| compound | case | theory | remark | lg of the uptake rate on TiN(100) relative to that on Al₂O₃, at 150 °C |
|---|---|---|---|---|
| bare TiN(100) versus amorphous Al2O3 with 7.2 OH per nm² | initial uptake of bis(tert-butylimido)bis(dimethylamido)molybdenum after the inhibitor aniline (100 Pa; a layer with a one-molecule gap in each cell wherever it stays), precursor at 10 Pa | transition-state theory on rev-vdW-DF2//r2SCAN+rVV10 (no better than guessing on published processes) | this method missed its lab check on sticking probabilities; first steps on ideal surfaces, not a film's selectivity; one patch of a glass that a learned potential made; the slab has a lower form; this approach missed its lab check on selectivity; uptake on TiN(100) is rough | -27.8 |